{"formula": "Li2CdGeO4", "sg": "Pmn21", "xc": "hybrid DFT (HSE06)", "computed band gap [eV]": 4.18}